First-principles data

We ran transition-state theory on r2SCAN+rVV10 on the reaction MoOCl4 → MoOCl3* + Cl* on a-HfO2 (6.7 OH/nm²) (1.19 nm² cell, gas at 10 Pa) (remark: this method missed its lab check on sticking probabilities; a lower path may exist; a proton moves first, over the path's highest saddle; includes a rearrangement of the surface; one patch of a glass that a learned potential made; other bonds change too) and found that its log10 of the net rate per site in s⁻¹ at 150 °C, ignoring competing reactions is 3.1, its log10 of the net rate per site in s⁻¹ at 250 °C, ignoring competing reactions is 2.4, its log10 of the net rate per site in s⁻¹ at 350 °C, ignoring competing reactions is 2.0 and its log10 of the net rate per site in s⁻¹ at 450 °C, ignoring competing reactions is 1.6.
We ran transition-state theory on HSE06-D3(BJ)//r2SCAN+rVV10 on dicarbonyl(cyclopentadienyl)cobalt adsorbed on a full inhibitor layer of acetic acid (bound by AcOH + OH* → C2H3O2* + H2O; 3.4 per nm²) on a-SiO2 (4.1 OH/nm²) (1.45 nm² cell, gas at 10 Pa) (remark: not checked against measurements; one patch of a glass that a learned potential made; the slab has a lower form; with estimated vibrations) and found that its log₁₀ of the equilibrium fractional surface coverage of the undissociated molecule at 250 °C, reactions excluded is -7.7.
We ran transition-state theory on r2SCAN+rVV10 on tricarbonyl(trimethylenemethane)ruthenium adsorbed on a full inhibitor layer of pyridine (bound by pyridine → pyridine*; 1.9 per nm²) on disordered RuO2 layer on Ru(0001), with 3.8 OH per nm² (a model of ruthenium's native oxide) (1.57 nm² cell, gas at 10 Pa) (remark: not checked against measurements; one patch of a glass that a learned potential made; the reference layer relaxed to a lower form; with estimated vibrations) and found that its log₁₀ of the equilibrium fractional surface coverage of the undissociated molecule at 250 °C, reactions excluded is -4.0.
When the reaction Ge-H* + MoF6 → Ge-MoF5* + HF on H-terminated Ge(100)-(2×1), one H per surface dimer atom (1.28 nm² cell) is calculated with optB88-vdW//r2SCAN+rVV10 (remark: r2SCAN+rVV10 missed its lab check on barriers; the path was followed in a higher electronic state), the ETS relative to the separated reactants is 0.70 eV.
When the reaction Ru(EtCp)2 → C14H17Ru* + H* (by C-H scission; Ru(EtCp)2 = bis(ethylcyclopentadienyl)ruthenium) at a full inhibitor layer of (dimethylamino)trimethylsilane (bound by SiMe3(NMe2) → SiC5H14N* + ½ H2; 2.2 per nm²), less one molecule per cell, on clean (10-10) facet of Ru (0.92 nm² cell, gas at 10 Pa) is calculated with transition-state theory on r2SCAN+rVV10 (remark: not checked against measurements; crowded by its periodic images; its electronic state is in doubt; r2SCAN+rVV10's magnetism here may be an artefact; with estimated vibrations), the Arrhenius activation energy for reaction from the adsorbed state (250 °C) is 0.44 eV, the log10(ν / s⁻¹) of the reaction out of the adsorbed state at 250 °C is 13.6 and the log10 k_fwd (k_fwd in s⁻¹, adsorbed reactant) at 250 °C is 9.3.
When the reaction [C6H5O]* + HfCl4 → Cl* + [C6H5O]HfCl3 at a full inhibitor layer of phenol (bound by phenol → C6H5O* + H*; 1.7 per nm²), less one molecule per cell, on amorphous Si3N4 surface with 4.3 NH2 nm⁻² and 4.3 NH nm⁻² (1.16 nm² cell, gas at 10 Pa) is calculated with transition-state theory on ωB97M-V//r2SCAN+rVV10 (remark: not checked against measurements; an unconfirmed saddle; its edge-sharing tetrahedra may be unusually reactive; one patch of a glass that a learned potential made; the slab has a lower form; with estimated vibrations), the log10 of the net rate per site in s⁻¹ at 150 °C, ignoring competing reactions is -13.9, the log10 of the net rate per site in s⁻¹ at 250 °C, ignoring competing reactions is -8.8 and the log10 of the net rate per site in s⁻¹ at 350 °C, ignoring competing reactions is -5.2.
We ran transition-state theory on r2SCAN+rVV10 on the reaction AlH3(NMe3) → AlH3* + NMe3* (AlH3(NMe3) = trihydrido(trimethylamine)aluminium) at a full inhibitor layer of butanethiol (bound by BuSH → C4H9S* + ½ H2; 6.1 per nm²) on clean (111) facet of Cu (1.48 nm² cell, gas at 10 Pa) (remark: not checked against measurements; a by-product's leaving isn't counted; a higher saddle may lie on the way; an unconfirmed saddle; includes a rearrangement of the surface; other bonds change too; the inhibitors move aside, over an unknown barrier; with estimated vibrations) and found that its log10 of the net rate per site in s⁻¹ at 150 °C, ignoring competing reactions is -23.5, its log10 of the net rate per site in s⁻¹ at 250 °C, ignoring competing reactions is -19.0 and its log10 of the net rate per site in s⁻¹ at 350 °C, ignoring competing reactions is -15.9.
We ran transition-state theory on rev-vdW-DF2//r2SCAN+rVV10 on the reaction Hf(NEtMe)4 → Hf(NEtMe)3* + NEtMe* (Hf(NEtMe)4 = tetrakis(ethylmethylamido)hafnium) on bare (110) face of NiAl (0.92 nm² cell, gas at 10 Pa) (remark: this method missed its lab check on sticking probabilities; crowded by its periodic images; the product can fall back, so it assumes a further step that takes 1 s) and found that its log10 of the net rate per site in s⁻¹ at 150 °C, ignoring competing reactions is -3.8, its log10 of the net rate per site in s⁻¹ at 250 °C, ignoring competing reactions is -4.4, its log10 of the net rate per site in s⁻¹ at 350 °C, ignoring competing reactions is -6.7 and its log10 of the net rate per site in s⁻¹ at 450 °C, ignoring competing reactions is -8.3.
When (1-ethyl-1,4-cyclohexadiene)(ethylbenzene)ruthenium adsorbed on H/O/TiN(111) with a full O layer on the next-layer N sites and an H:O ratio of 1:3, H sitting on O (0.93 nm² cell) is calculated with transition-state theory on r2SCAN+rVV10 (remark: not checked against measurements; crowded by its periodic images), the activation energy of non-dissociative desorption at 250 °C (Arrhenius) is 1.29 eV, the log10 of the frequency factor for molecular desorption in s⁻¹ at 250 °C is 18.5, the log10(k_des/s⁻¹) for molecular desorption at 150 °C is 3.1, the log10(k_des/s⁻¹) for molecular desorption at 250 °C is 6.1, the log10(k_des/s⁻¹) for molecular desorption at 350 °C is 8.1 and the log10(k_des/s⁻¹) for molecular desorption at 450 °C is 9.5.
We ran transition-state theory on optB88-vdW//r2SCAN+rVV10 on bis(acetylacetonato)dioxomolybdenum adsorbed on a full inhibitor layer of (dimethylamino)trimethylsilane (bound by SiMe3(NMe2) → SiC5H14N* + ½ H2; 2.0 per nm²), less one molecule per cell, on clean (110) facet of W (1.48 nm² cell) (remark: not checked against measurements; with estimated vibrations) and found that its activation energy of non-dissociative desorption at 250 °C (Arrhenius) is 4.85 eV, its log10(k_des/s⁻¹) for molecular desorption at 150 °C is -34.9, its log10(k_des/s⁻¹) for molecular desorption at 250 °C is -23.8 and its log10(k_des/s⁻¹) for molecular desorption at 350 °C is -16.3.
When the reaction MoF6 → MoF5* + F* at a full inhibitor layer of butylphosphonic acid (bound by BuPO3H2 + OH* → PC4H10O3* + H2O; 5.4 per nm²) on amorphous Al2O3 with 7.2 OH per nm² (1.11 nm² cell, gas at 10 Pa) is calculated with transition-state theory on optB88-vdW//r2SCAN+rVV10 (remark: not checked against measurements; from a constrained structure, not a true saddle; one patch of a glass that a learned potential made; the final products' energy is unknown; the reference layer relaxed to a lower form; the slab has a lower form; with estimated vibrations), the log10 of the net rate per site in s⁻¹ at 250 °C, ignoring competing reactions is -54.5, the log10 of the net rate per site in s⁻¹ at 400 °C, ignoring competing reactions is -42.6 and the log10 of the net rate per site in s⁻¹ at 550 °C, ignoring competing reactions is -35.1.
When the reaction O-H* + Mo(MeCp)(CO)2(NO) → O-Mo(CO)2(NO)* + MeCpH (Mo(MeCp)(CO)2(NO) = dicarbonyl(methylcyclopentadienyl)(nitrosyl)molybdenum) on amorphous MoO3 with 4.1 OH/nm² (model of the native oxide on Mo) (1.46 nm² cell) is calculated with r2SCAN+rVV10 (remark: one patch of a glass that a learned potential made), the net Bader charge of the reacting O atom at the TS is -1.08 e, the net Bader charge of the reacting H atom at the TS is 0.42 e and the net Bader charge of the reacting Mo atom at the TS is 1.80 e.
When the reaction N-H* + MoCl5 → N-MoCl4* + HCl on amorphous Si2N2O with 1.7 NH2, 3.4 OH and 3.4 NH per nm² (1.18 nm² cell, gas at 10 Pa) is calculated with transition-state theory on optB88-vdW//r2SCAN+rVV10 (remark: r2SCAN+rVV10 missed its lab check on sticking probabilities; includes a surface proton's move; its edge-sharing tetrahedra may be unusually reactive; one patch of a glass that a learned potential made; the slab has a lower form; with estimated vibrations), the Arrhenius activation energy for reaction from the adsorbed state (250 °C) is 0.85 eV and the log10 k_fwd (k_fwd in s⁻¹, adsorbed reactant) at 250 °C is 4.7.
We ran rev-vdW-DF2//r2SCAN+rVV10 on the reaction Hf(NMe2)4 → Hf(NMe2)3* + NMe2* (Hf(NMe2)4 = tetrakis(dimethylamido)hafnium) at a full inhibitor layer of aniline (bound by aniline → C6H6N* + ½ H2; 3.0 per nm²) on clean (111) facet of Rh (0.99 nm² cell) (remark: not checked against measurements; an unconfirmed saddle; its electronic state is in doubt; r2SCAN+rVV10's magnetism here may be an artefact; the inhibitors move aside, over an unknown barrier) and found that its ETS relative to the separated reactants is 0.72 eV, its reaction barrier from the adsorbed state is 1.67 eV and its change in transition-state energy on inhibition, inhibited minus uninhibited, most favourable site on each surface is 3.22 eV.
We ran transition-state theory on optB88-vdW//r2SCAN+rVV10 on the reaction Ru(acac)2(CO)2 → RuC12H14O6* (in which the surface's Si-Si bond parts; Ru(acac)2(CO)2 = bis(acetylacetonato)dicarbonylruthenium) on Si(100)-(2×1), with one H on each dimer atom (2.36 nm² cell, gas at 10 Pa) (remark: r2SCAN+rVV10 missed its lab check on sticking probabilities; with estimated vibrations) and found that its log10 k_fwd (k_fwd in s⁻¹, adsorbed reactant) at 250 °C is -7.6.
We ran transition-state theory on r2SCAN+rVV10 on the reaction O-H* + MoOCl4 → O-MoOCl3* + HCl on hydroxylated rutile SnO2(110), with 4.7 terminal OH and 4.7 bridging OH per nm² (1.29 nm² cell, gas at 10 Pa) (remark: this method missed its lab check on sticking probabilities; a higher saddle may lie on the way; a lower path may exist; a lower, reacted state exists; includes a surface proton's move; other bonds change too; sensitive to the slab's thickness; the products lie above the transition state; the saddle covers only an earlier part of the step; the saddle covers only part of the step; the saddle may be that of another motion) and found that its log10(ν / s⁻¹) of the reaction out of the adsorbed state at 250 °C is 12.6.
We ran rev-vdW-DF2//r2SCAN+rVV10 on the reaction Ru(PhEt)(Et-chd) → Ru(PhEt)* + Et-chd (Ru(PhEt)(Et-chd) = (1-ethyl-1,4-cyclohexadiene)(ethylbenzene)ruthenium) on wurtzite CoO(0001) with 5.7 bridging OH per nm² (a model of native cobalt oxide) (1.40 nm² cell) (remark: r2SCAN+rVV10 missed its lab check on barriers; a lower path may exist; crowded by its periodic images; this method nearly closes the oxide's gap) and found that its reaction barrier from the adsorbed state is 1.14 eV.
We ran transition-state theory on HSE06-D3(BJ)//r2SCAN+rVV10 on the reaction Si-H* + MoO2Cl2 → Si-(MoO2Cl2·H)* on Si0.5Ge0.5(100)-(2×1), with one H on each dimer atom (1.22 nm² cell, gas at 10 Pa) (remark: r2SCAN+rVV10 missed its lab check on sticking probabilities; one random arrangement of the alloy; with estimated vibrations) and found that its Arrhenius activation energy for reaction from the adsorbed state (250 °C) is 0.66 eV, its log10 k_fwd (k_fwd in s⁻¹, adsorbed reactant) at 250 °C is 5.8, its base-10 logarithm of the reverse rate coefficient in s⁻¹ at 250 °C is 4.6 and its log₁₀ of the forward reaction rate per surface site (s⁻¹) at 250 °C, back reaction ignored is -1.2.
When the reaction Ru(PhEt)(Et-chd·H)* + H2 → Ru(Et-chd·H)(H2)* + PhEt (with further changes of bonds, with the co-reactant's H-H bond parted) on hydroxylated monoclinic ZrO2(-111), with 4.5 bridging OH per nm², carrying the product of O-H* + Ru(PhEt)(Et-chd) → O-Ru(PhEt)(Et-chd·H)* (1.33 nm² cell) is calculated with HSE06-D3(BJ)//r2SCAN+rVV10 (remark: not checked against measurements; other bonds change too), the ΔE, separated reactants → adsorbed products is -0.49 eV, the ΔE_rxn (separated reactants → separated products) is 0.40 eV and the E_des of the gaseous product is 0.89 eV.
We ran HSE06-D3(BJ)//r2SCAN+rVV10 on the reaction O-H* + Mo(PhEt)2 → O-Mo(PhEt)(PhEt·H)* (Mo(PhEt)2 = bis(ethylbenzene)molybdenum) on amorphous WO3 with 4.1 OH per nm² (a model of tungsten's native oxide) (1.46 nm² cell) (remark: r2SCAN+rVV10 missed its lab check on barriers; a lower path may exist; a spin crossing wasn't calculated; an electron probably moves on adsorption; its electronic state is in doubt; one patch of a glass that a learned potential made; the adsorbed molecule is an ion; the path was followed in a higher electronic state) and found that its reaction barrier from the adsorbed state is 0.78 eV.
When the reaction C2H5* + H2 → C2H6 + H* at a full inhibitor layer of iodoethane (bound by EtI → C2H5* + I*; 2.6 per nm²) on bare Mo(110) (1.54 nm² cell) is calculated with r2SCAN+rVV10 (remark: this method missed its lab check on layers' densities and losses), the ΔE, separated reactants → adsorbed products is -0.83 eV, the ΔE_rxn (separated reactants → separated products) is -0.51 eV and the E_des of the gaseous product is 0.32 eV.
We ran rev-vdW-DF2//r2SCAN+rVV10 on the reaction MoO2Cl2 → MoOCl2* + O* at a full inhibitor layer of pyridine (bound by pyridine → C5H4N* + ½ H2; 5.2 per nm²) on distorted cubic TaN(100), bare (1.54 nm² cell) (remark: not checked against measurements; the adsorbed precursor is ionized, so this holds only at about one per cell; the ideal slab's distortion is peculiar to this cell; the reference layer relaxed to a lower form) and found that its reaction barrier from the adsorbed state is 1.89 eV.
When dicarbonyl(cyclopentadienyl)cobalt adsorbed on a full inhibitor layer of (dimethylamino)trimethylsilane (bound by SiMe3(NMe2) → SiC5H14N* + ½ H2; 2.0 per nm²) on clean (0001) facet of Co (1.47 nm² cell) is calculated with optB88-vdW//r2SCAN+rVV10 (remark: not checked against measurements), the energy of molecular adsorption, with negative values meaning bound is -1.62 eV.
We ran transition-state theory on rev-vdW-DF2//r2SCAN+rVV10 (no better than guessing on published processes) on the initial uptake of tetrakis(dimethylamido)molybdenum with no inhibitor on Mo(110) (clean) vs. a-HfO2 (6.7 OH nm⁻²) (precursor at 10 Pa) (remark: this method missed its lab check on sticking probabilities; first steps on ideal surfaces, not a film's selectivity; one patch of a glass that a learned potential made; this approach missed its lab check on selectivity; uptake on Mo(110) may be too high) and found that its decadic logarithm of the uptake rate ratio r(Mo(110))/r(HfO2) at 150 °C is 1.0, its decadic logarithm of the uptake rate ratio r(Mo(110))/r(HfO2) at 250 °C is 2.8 and its decadic logarithm of the uptake rate ratio r(Mo(110))/r(HfO2) at 350 °C is 3.9.